Within HSE06 on r2SCAN geometries, an O atom (bonded to 2 In, 1 Ga and 1 Zn; 3.80 Å from the defect) at an O vacancy holding one H (charge -1; as H on metal; the missing O was bonded to 1 In and 3 Zn; nearest metals In at 1.4 Å, Zn at 2.2 Å, Zn at 2.4 Å, Zn at 3.0 Å and In at 3.2 Å) in amorphous form of InGaZnO4 (remark: such values missed their lab check; a learned potential made the glass; metals trap two of the electrons, and in HSE06 such forms are almost never as stable as charge +1; includes a lasting rearrangement of the glass) is found to have an electric quadrupole coupling constant C_Q of the O-17 nucleus of 2.46 MHz.